Computed values

Compound, Symmetry, Theory, Result
Al6Te2Se3S, Cm, r2SCAN+D3(BJ), density 3.531 g/cm³; mean distance to the nearest neighbour 2.449 Å; lattice constant a 19.80 Å; lattice constant b 3.826 Å; lattice constant c 9.729 Å; β of the conventional cell 118.9 °
BaSc2ZrO6, R32, DFT (PBE), density 5.048 g/cm³; mean distance to the nearest neighbour 2.075 Å; lattice constant a 5.744 Å; lattice constant c 14.31 Å; mean distance from the Zr site to its 3 nearest neighbours 2.009 Å
Mn6SSe4Te, P3m1, DFT (PBEsol), density 4.519 g/cm³; mean distance to the nearest neighbour 2.490 Å; lattice constant a 4.098 Å; lattice constant c 20.34 Å; mean distance from the Mn site to its 4 nearest neighbours 2.525 Å
Ba2 O6 Sc1 Ta1, Amm2, DFT (PBE), density 6.822 g/cm³; mean distance to the nearest neighbour 2.166 Å; lattice constant a 8.393 Å; lattice constant b 5.877 Å; lattice constant c 5.888 Å; mean distance from the Sc site to its 6 nearest neighbours 2.133 Å